Simulation summary

At the PET-MAD-S 1.6 (machine-learned potential) level, AsHfSb (P4/nmm, tetragonal) (remark: without LO-TO splitting) shows a top zone-centre optical mode of 212 cm-1. At the DFT-PBEsol level, HfNb3C4 (Pm-3m) (remark: without LO-TO splitting) shows a top zone-centre optical mode of 652 cm-1. At the DFT-r2SCAN level, the Ta-Cu compound TaCu2 (I4/mmm, tetragonal) (remark: without LO-TO splitting) shows a top zone-centre optical mode of 227 cm-1. At the r²SCAN+D3(BJ)-ATM level, BaCaOS (P63mc, hexagonal) (remark: without LO-TO splitting) shows a top zone-centre optical mode of 552 cm-1. At the DFT-PBEsol level, La3Ga2 (I4/mmm) (+1.5% biaxial strain in the (001) plane) (remark: without LO-TO splitting) shows a top zone-centre optical mode of 127 cm-1. According to DFT-HSE06, Ba2CoFeMn2P4 (C222, orthorhombic) (at 9 GPa) (remark: without LO-TO splitting) has a top zone-centre optical mode of 479 cm-1. At the DFT-PBEsol level, ILi2O6Sc (R-3, rhombohedral) (at 8 GPa) (remark: without LO-TO splitting) shows a top zone-centre optical mode of 795 cm-1. According to PET-OMAD-S (machine-learned potential), barium copper arsenide (BaCu2As2) (P4/nmm, tetragonal) (+1.2% shear strain between [001] and [100]) (remark: without LO-TO splitting) has a top zone-centre optical mode of 190 cm-1. At the AM05+SOC level, lead magnesium hydride (PbMg2H6) (P4/mmm, tetragonal) (remark: without LO-TO splitting) shows a top zone-centre optical mode of 1694 cm-1. At the DFT-HSE06 level, In3NSb2 (I-4m2, tetragonal) (remark: without LO-TO splitting) shows a top zone-centre optical mode of 342 cm-1. At the DFT-r2SCAN level, Ba2H2Se (I4/mmm, tetragonal) (remark: without LO-TO splitting) shows a top zone-centre optical mode of 856 cm-1. According to DFT-PBEsol, the Sr-Cu-Al compound Sr2Cu3Al (Cm, monoclinic) (remark: without LO-TO splitting) has a top zone-centre optical mode of 252 cm-1.